{"compound": "Ti2NiGa", "space_group": "P4/mmm", "method": "DFT-PBEsol", "single-crystal elastic constant C13 [GPa]": 128.0, "single-crystal elastic constant C33 [GPa]": 209.5, "single-crystal elastic constant C44 [GPa]": 94.48, "orientationally averaged unscreened plasma frequency [eV]": 4.087, "unscreened plasma energy in the basal plane [eV]": 4.019, "free-carrier plasma energy in the c direction [eV]": 4.220}
{"compound": "SnGe₂SiSe₈", "space_group": "P4̄", "method": "DFT-PBEsol", "single-crystal elastic constant C13 [GPa]": 19.52, "single-crystal elastic constant C33 [GPa]": 34.34, "single-crystal elastic constant C44 [GPa]": 18.91, "Poisson's ratio νH in the Hill approximation": 0.246, "polycrystalline longitudinal sound velocity [km/s]": 2.632, "transverse elastic wave velocity in the polycrystal [km/s]": 1.528}
{"compound": "Zn₅SSe₃Te", "space_group": "R3m", "method": "DFT-PBEsol", "single-crystal elastic constant C13 [GPa]": 37.33, "single-crystal elastic constant C33 [GPa]": 116.9, "single-crystal elastic constant C44 [GPa]": 24.41, "Poisson's ratio νH in the Hill approximation": 0.304, "polycrystalline longitudinal sound velocity [km/s]": 4.375, "transverse elastic wave velocity in the polycrystal [km/s]": 2.321}
{"compound": "Cd₄BeSeTe₄", "space_group": "I4̄m2", "method": "DFT-PBEsol", "single-crystal elastic constant C13 [GPa]": 39.62, "single-crystal elastic constant C33 [GPa]": 63.71, "single-crystal elastic constant C44 [GPa]": 21.88, "Poisson's ratio νH in the Hill approximation": 0.339, "polycrystalline longitudinal sound velocity [km/s]": 3.458, "transverse elastic wave velocity in the polycrystal [km/s]": 1.707}
{"compound": "intermetallic CaPdCuGa", "space_group": "R3m", "method": "DFT-PBEsol", "single-crystal elastic constant C13 [GPa]": 23.72, "single-crystal elastic constant C33 [GPa]": 73.00, "single-crystal elastic constant C44 [GPa]": 16.46, "orientationally averaged unscreened plasma frequency [eV]": 6.425, "unscreened plasma energy in the basal plane [eV]": 7.332, "free-carrier plasma energy in the c direction [eV]": 4.039}
{"compound": "zinc indium nitride Zn₂InN", "space_group": "R3̄m", "method": "DFT-PBEsol", "single-crystal elastic constant C13 [GPa]": 46.81, "single-crystal elastic constant C33 [GPa]": 117.0, "single-crystal elastic constant C44 [GPa]": 29.63, "orientationally averaged unscreened plasma frequency [eV]": 5.185, "unscreened plasma energy in the basal plane [eV]": 5.635, "directionally averaged resistivity–mean free path product [10⁻¹⁶ Ω m²]": 15.08}
{"compound": "silver zinc aluminum telluride AgZn₂AlTe₄", "space_group": "I4̄2m", "method": "DFT-PBEsol", "single-crystal elastic constant C13 [GPa]": 41.63, "single-crystal elastic constant C33 [GPa]": 67.50, "single-crystal elastic constant C44 [GPa]": 28.11, "Poisson's ratio νH in the Hill approximation": 0.318, "polycrystalline longitudinal sound velocity [km/s]": 3.737, "transverse elastic wave velocity in the polycrystal [km/s]": 1.930}
{"compound": "intermetallic Sc₂CoAg", "space_group": "P4/mmm", "method": "HSE12s", "single-crystal elastic constant C13 [GPa]": 55.90, "single-crystal elastic constant C33 [GPa]": 120.9, "single-crystal elastic constant C44 [GPa]": 55.59, "maximum site-projected spin moment [Bohr magnetons]": 1.899, "Poisson's ratio νH in the Hill approximation": 0.259, "polycrystalline longitudinal sound velocity [km/s]": 5.048}
{"compound": "NaCaP", "space_group": "P-62m", "method": "DFT-PBEsol", "single-crystal elastic constant C13 [GPa]": 22.64, "single-crystal elastic constant C33 [GPa]": 100.1, "single-crystal elastic constant C44 [GPa]": 34.69, "Poisson's ratio νH in the Hill approximation": 0.206, "polycrystalline longitudinal sound velocity [km/s]": 6.191, "transverse elastic wave velocity in the polycrystal [km/s]": 3.766}
{"compound": "ordered BaS₀.₂₅Se₀.₇₅", "space_group": "P4/mmm", "method": "DFT-PBEsol", "single-crystal elastic constant C13 [GPa]": 14.56, "single-crystal elastic constant C33 [GPa]": 95.94, "single-crystal elastic constant C44 [GPa]": 16.02, "Poisson's ratio νH in the Hill approximation": 0.262, "polycrystalline longitudinal sound velocity [km/s]": 3.836, "transverse elastic wave velocity in the polycrystal [km/s]": 2.178}
{"compound": "Ga6AlP5As2", "space_group": "R3m", "method": "DFT-PBEsol", "single-crystal elastic constant C13 [GPa]": 38.57, "single-crystal elastic constant C33 [GPa]": 164.7, "single-crystal elastic constant C44 [GPa]": 43.24, "Poisson's ratio νH in the Hill approximation": 0.246, "estimated Vickers hardness (empirical correlation) [GPa]": 7.402, "polycrystalline longitudinal sound velocity [km/s]": 5.841}
{"compound": "K₅AuO₂Te", "space_group": "P4/mmm", "method": "DFT-PBEsol", "single-crystal elastic constant C13 [GPa]": 14.79, "single-crystal elastic constant C33 [GPa]": 59.73, "single-crystal elastic constant C44 [GPa]": 7.89, "Poisson's ratio νH in the Hill approximation": 0.294, "polycrystalline longitudinal sound velocity [km/s]": 3.409, "transverse elastic wave velocity in the polycrystal [km/s]": 1.841}